Simulation summary

r2SCAN+U run on Tl2NpO2Cl4 (C2/m) finished: mean Bader charge (Tl) = 0.81 e, mean Bader charge (Np) = 2.72 e, mean Bader charge (O) = -0.86 e, mean Bader charge (Cl) = -0.65 e
r2SCAN run on Ca3Au2Ge3 (Cmcm) finished: mean Bader charge (Ca) = 1.40 e, mean Bader charge (Au) = -1.12 e, mean Bader charge (Ge) = -0.65 e
r2SCAN run on Sr2MgTeO6 (C2/m, monoclinic) finished: mean Bader charge (Sr) = 1.63 e, mean Bader charge (Mg) = 1.77 e, mean Bader charge (Te) = 3.46 e, mean Bader charge (O) = -1.42 e
r2SCAN+U+rVV10 run on copper palladium fluoride CuPd2F6 (C2/c, monoclinic) finished: mean Bader charge (Cu) = 1.29 e, mean Bader charge (Pd) = 1.18 e, mean Bader charge (F) = -0.61 e
r2SCAN run on Ca2Pt3ZnSi4 (P-4m2) finished: mean Bader charge (Ca) = 1.42 e, mean Bader charge (Pt) = -1.90 e, mean Bader charge (Zn) = 0.17 e, mean Bader charge (Si) = 0.68 e
r2SCAN+U+rVV10 run on Cd2VCl6 (R-3) finished: mean Bader charge (Cd) = 1.22 e, mean Bader charge (V) = 1.45 e, mean Bader charge (Cl) = -0.65 e
r2SCAN run on ordered ZnGa0.5Al4.5 (P4/mmm, tetragonal) finished: mean Bader charge (Zn) = -0.64 e, mean Bader charge (Ga) = -0.92 e, mean Bader charge (Al) = 0.24 e
r2SCAN run on CrPdPt4 (Pmmm) finished: mean Bader charge (Cr) = 1.10 e, mean Bader charge (Pd) = 0.13 e, mean Bader charge (Pt) = -0.31 e